Calculations on Ga2NiS4 in C2/m, No. 12 (+1% strain applied along the [010] axis) with DFT (LDA) yield a net magnetization of 0.00 μ_B/atom.